DFT results

According to r2SCAN, Cl substituting for Co at the coincidence interface of B20 CoSi(001) with TiN(001) (minimum-energy site, areal solute density 1/0.77 nm⁻², commensurate 4:9 surface cells, θ = 0°, ε(TiN) = -2.4%, -2.4%) (remark: an idealized interface, with no sites tried inside the TiN; r2SCAN probably overstates its magnetism; the host has moments that may be an artifact; the interface was relaxed in a higher electronic state) has a d$_{min}$(Cl-Co) at the Cl solute of 2.16 Å, a d$_{min}$(Cl-Si) at the Cl solute of 2.23 Å, a d$_{min}$(Cl-Ti) at the Cl solute of 2.30 Å, a d$_{min}$(Cl-N) at the Cl solute of 2.82 Å, a Bader partial charge of the Cl impurity atom of -0.81 e and a Voronoi cell volume of the Cl solute of 15.2 Å3.